First-principles data

## Al3 Hf3 Ni1 Pt2 (P31m), neutral nickel-on-platinum antisite, 27-atom supercell, elemental reference states
AM05 results
remark: doubtful: it includes the strain energy of another functional's geometry
defect formation energy: 1.29 eV

## As1 Br2 I1 Zn3 (Pm), tellurium dopant on an iodine site, substituted fraction x = 1/4
DFT-HSE06 results
calculated widest gap near the Fermi level: 1.867 eV
calculated gap between filled and empty levels: 0.000 eV